First-principles data

- Pd<sub>2</sub>LaBaO<sub>4</sub> (P4/mmm): DFT (r2SCAN) G 56 GPa, modulus of elasticity in tension 145 GPa
- zinc-blende BePo, temperature: 300: r2SCAN+rVV10 c-axis phonon thermal conductivity κ<sub>ph</sub> at T = 300 K (Boltzmann transport equation, r²SCAN meta-GGA) 53.58 W/(m·K)
- GaScO<sub>3</sub> (R3c): DFT (r2SCAN) (remark: without LO-TO splitting) highest Γ-point phonon frequency 664 1/cm
- CaLa2Si2S2 (R-3m), (10-17) surface: DFT (r2SCAN) surface energy σ 0.8 J/m²